Calculated properties

## hexagonal Cl1 H1 O1 Sr1 (space group P63mc), Te_{Cl} defect, 1 in 8
DD-RSH-CAM results
calculated largest energy gap near the Fermi level: 4.290 eV
calculated HOMO-LUMO gap: 0.000 eV
total magnetization of the cell: 1 μ_B
maximum spin magnetic moment on a single atom: 0.642 μ_B